DFT results

Sr₅GeSb₂ (Pnma) / r²SCAN / band gap Eg neglecting spin-orbit coupling (r2SCAN): 0.75 eV
Ca₈AsP₃Br₄ (R3̄m) / r²SCAN+rVV10 shifted to the HSE06 gap / computed excess of the optical onset over the energy gap: 0.34 eV / direct absorption edge (α = 10 μm⁻¹): 2.85 eV / direct absorption coefficient at 589 nm: 0.00 per μm / ideal PCE at 0.5 μm absorber thickness (direct transitions only): 11.2 %
K₃YSb₂O₆ (P3̄m1) / r²SCAN / antimony 5p occupation number per atom: 1.8 / Sb 5p-band center vs. VBM (occupied states): -3.05 eV / oxygen 2p occupation number per atom: 5.1 / O 2p-band center vs. VBM (occupied states): -2.04 eV
NaScGeTe3 (P21/m) / r²SCAN+rVV10 / shortest Ge–Te distance: 2.66 Å / shortest Sc–Te distance: 2.90 Å / shortest Na–Te distance: 3.16 Å
NiFe2Se4 (C2/m) / r²SCAN / bulk resistivity times mean free path along the axis where the product is largest: 134 ×10⁻¹⁶ Ω m² / spin polarization P of the electric current: 39 %
Sc₃Au₂Al₃ (P6̄2m) / r²SCAN / Sc-3d N(EF) per eV per Sc atom: 0.68 / Au-5d N(EF) per eV per Au atom: 0.072 / Al-3p N(EF) per eV per Al atom: 0.34
K₂Cu₂MnTe₄ (C2/m) / HSE / computed energy gap: 0.0 eV
La₃PtCu (P1̄) / r²SCAN / V/N: 29 Å³ per atom
Fr₂Li₂SiO₄ (P1̄) / r²SCAN / E_hull: 0.0 meV/atom / mass per unit volume: 6.03 g/cm3 / DFT+SOC formation energy: -2.320 eV per atom
InSbSe₂ (R3̄m) / HSE / computed energy gap: 0.0 eV
MgCdGe₂As₄ (I4̄) / r²SCAN+rVV10 shifted to the HSE06 gap / computed excess of the optical onset over the energy gap: 0.19 eV / direct absorption edge (α = 10 μm⁻¹): 2.14 eV / direct absorption coefficient at 589 nm: 8.4 per μm / ideal PCE at 0.5 μm absorber thickness (direct transitions only): 28.2 %
Sr₃La₃ScTe₈ (R3̄m) / r²SCAN+rVV10 / Sr-4d N(EF) per eV per Sr atom: 0.32 / La-5d N(EF) per eV per La atom: 0.95 / La-4f N(EF) per eV per La atom: 0.11 / Sc-3d N(EF) per eV per Sc atom: 0.79 / Te-5s N(EF) per eV per Te atom: 0.002 / Te-5p N(EF) per eV per Te atom: 0.047
Ba₂ScAs₂ (Ibam) / r²SCAN+rVV10 / volume scaling exponent of the magnetic moment: 3.09 / hydrostatic bulk modulus: 41.9 GPa
ZnTaO₃F (P1̄) / r²SCAN / 45 component of the elastic stiffness tensor in Voigt notation: -2.2 GPa / 46 component of the elastic stiffness tensor in Voigt notation: -1.2 GPa / 56 component of the elastic stiffness tensor in Voigt notation: 4.1 GPa
hexagonal BaVSe₃ / r²SCAN / local magnetic moment on V: 1.45 μ_B / local magnetic moment on Se: -0.15 μ_B
Sc₂VC₂ (C2/c) / r²SCAN / mean interband ε″ (800–2500 nm): 24
Ba2MgAu4Zn3 (P-4m2) / r²SCAN (remark: metallic, and in good metals electrons carry most of the heat) / Pugh ratio (K/G): 4.85 / compressional wave velocity: 2.88 km/s / transverse elastic wave velocity vt: 1.16 km/s / Debye-averaged speed of sound: 1.31 km/s / θ_Debye: 137 K / minimum lattice thermal conductivity: 0.36 W/(m·K)
Sr₂Ni₃RhSb₄ (P4̄m2) / r²SCAN / mean atoms-in-molecules (AIM) basin volume for Sr: 18.4 Å³ / mean atoms-in-molecules (AIM) basin volume for Ni: 16.3 Å³ / mean atoms-in-molecules (AIM) basin volume for Rh: 21.5 Å³ / mean atoms-in-molecules (AIM) basin volume for Sb: 25.8 Å³
Ba2In2Bi2Sb (C2/m) / r²SCAN+rVV10 / mean interband ε″ (800–2500 nm): 18
RbRhVCl₆ (P312) / HSE / computed Eg^dir: 2.01 eV
La₆FeIn₂ (P6̄2m) / r²SCAN / bulk resistivity times mean free path along the axis where the product is largest: 78.3 ×10⁻¹⁶ Ω m²
Zr4Co2Zn5 (P2/m) / r²SCAN / unscreened plasma frequency: 2.50 eV / r.m.s. Fermi speed: 2.55 ×10⁵ m/s / bulk resistivity × electron mean free path: 22.1 ×10⁻¹⁶ Ω m² / min. plasma freq.: 2.18 eV / largest principal plasma frequency: 2.77 eV / product of bulk resistivity and mean free path (ρ0λ) along the optimal axis: 20.1 ×10⁻¹⁶ Ω m²
V₆MoRu₅ (Cmmm) / r²SCAN / volume scaling exponent of the magnetic moment: 4.41 / hydrostatic bulk modulus: 252 GPa
SrMgGe (Pnma) / r²SCAN / computed energy gap: 0.3 eV